At the GGA-PBEsol level, K3MgCd2F9 (space group P-3m1) (remark: doubtful: the cell and its end members may not have kept one structure) shows an energy of mixing from KMgF3 and KCdF3 in the Pm-3m structure of 1.266 meV/atom.